First-principles data

## AlGa₃N₄ (I4̄2m)
r²SCAN results
density: 5.45 g/cm³
energy above competing phases: 11 meV/atom
cohesive energy: 4.79 eV/atom

## PdMgO₃ (R3̄)
r2SCAN+rVV10 results
density: 5.69 g/cm³
energy above competing phases: 12 meV/atom
cohesive energy: 4.51 eV/atom

## AgS (Cmcm)
r2SCAN+rVV10 results
density: 5.40 g/cm³
energy above competing phases: 56 meV/atom
cohesive energy: 3.17 eV/atom
states at Fermi level: 0.31 per eV per atom

## Sb₅AsTe₃ (P3m1)
r2SCAN+rVV10 results
density: 6.43 g/cm³
energy above competing phases: 20 meV/atom
cohesive energy: 2.78 eV/atom
states at Fermi level: 0.05 per eV per atom